{"compound": "melt-quenched amorphous InGaZnO4 (quench rate 270 K/ps)", "system": "In atom (bonded to 5 O; 3.58 Å from the defect) at an O vacancy holding one H (charge -1; as H on metal; the missing O was bonded to 2 In and 1 Ga; nearest metals In at 1.8 Å, Ga at 2.1 Å, In at 2.4 Å, In at 3.5 Å and Ga at 3.5 Å)", "method": "r²SCAN", "remark": "such values missed their lab check, which had only other elements; a learned potential made the glass; it may ionize in a larger cell; metals trap two of the electrons, and in HSE06 such forms are almost never as stable as charge +1", "¹¹⁵In NMR quadrupolar coupling parameter C_Q [MHz]": 211, "electric-field-gradient (EFG) asymmetry η": 0.39}
{"compound": "amorphous-phase In2O3", "system": "In atom (bonded to 6 O; 2.66 Å from the defect) (the lower in coupling of 2 such) at an O vacancy holding two H (charge +2; as one H on metal and a hydroxyl; the missing O was bonded to 4 In; nearest metals In at 2.0 Å, In at 2.3 Å, In at 2.4 Å, In at 3.0 Å and In at 3.7 Å)", "method": "LAK on r2SCAN geometries", "remark": "such values missed their lab check, which had only other elements; a learned potential made the glass", "¹¹⁵In NMR quadrupolar coupling parameter C_Q [MHz]": -164}